Simulation summary

* alpha-KrF₂, P = 1.5 GPa: vdW-DF2 (remark: doubtful) directional harmonic mean hole mass ⟨1/mh*⟩⁻¹ 3.011 m_e
* SrLi₄As₂ in No. 166: PET-MAD-S 1.6 (machine-learned potential) isotropic shear modulus μ (Hill approximation) 33.54 GPa, aggregate Young's modulus Y (VRH) 78.14 GPa, C11 96.14 GPa, C12 15.98 GPa, C13 9.83 GPa, C33 87.12 GPa
* LiMgPtPb in F-43m: DFT-r2SCAN mass per unit volume 10.07 g/cm3, mean nearest-neighbour (NN) spacing 2.853 Å, unit-cell edge length a 6.589 Å, mean bond length between the Pb site and its 8 nearest neighbours 2.853 Å
* Ag2CdSnSTe3 in Cm, Cm order with 50% unlike pairs: LAK calculated E_gap 0.58 eV
* D022-type AlNi₃: EAM (force field) isotropic shear modulus μ (Hill approximation) 43.03 GPa, aggregate Young's modulus Y (VRH) 114.5 GPa, C11 141.5 GPa, C12 95.36 GPa, C13 97.91 GPa, C33 151.1 GPa; vs measured: AlNi3 (L1_2, Pm-3m): Young's modulus 203.1 GPa; AlNi3 (γ', Pm-3m): shear modulus 77 GPa (polycrystalline average)
* Cu₃SF₈ in No. 21: DFT-PBEsol highest spin moment of any atom 0.336 Bohr magnetons
* Ga₇As₄Sb₃ in No. 146, at the lattice parameters of In₇As₄Sb₃: DFT-PBEsol B0 18 GPa
* BiBaBS₄ in No. 12: LAK (remark: doubtful: it includes the strain energy of another functional's geometry) formation energy per atom -1.15 eV per atom
* TaMoCo3Cu in R3m: DFT-PBEsol formation energy per atom -0.02 eV per atom
* VMn3Se6 in R-3: OFR2 total magnetic moment per atom 1.40 μB per atom
* V5RuGe2 in P-4m2: DFT-PBEsol formation energy per atom -0.48 eV per atom
* Sr2ZrNi3Sb4 in P-4m2: HISS calculated E_gap 0.00 eV
* Ag₃Ti₅ in No. 123: DFT-r2SCAN Debye temperature derived from elastic moduli 347.2 K
* TaCs₃O₂S₂ in No. 44: PET-MAD-S 1.6 (machine-learned potential) (remark: doubtful: it relaxed to a cell whose proportions differ from the given one's by over 8%) average volume per atom 33.9 Å³/atom
* Sn₅S₂SeTe₂ in No. 166, +1.6% (0001) biaxial strain, out-of-plane dimension fixed: DFT-r2SCAN mean nearest-neighbour (NN) spacing 3.036 Å, shortest Sn–X distance (X in the first shell) 2.969 Å, longest Sn–X distance (X = first-shell neighbor) 3.184 Å
* Sn₂Rh₃Ba in No. 191: rev-vdW-DF2 calculated E_gap 0.00 eV